Calculated properties

O(2×1)/Mo(110) with threefold-hollow adsorption at θ_O = 0.5, surface Mo atom (bonded to O and 10 Mo, and to C and Ru of the adsorbate; 1.2 Å below the adsorbate-free surface's top heavy atom; one of 2 alike) beside reacted tricarbonyl(1,3-cyclohexadiene)ruthenium (split into C8H8O2Ru (on Mo and O) and CO (on Mo)), surface coverage 0.89 nm⁻² | r2SCAN on r2SCAN+rVV10 geometries (remark: other products may be lower) | atoms-in-molecules (AIM) charge on Mo in the ground state: 0.41 e | Mo Bader charge (core-hole state, incl. hole charge): -0.07 e | difference between the highest and lowest initial-state Mo 3d5/2 shifts of like atoms: 0.26 eV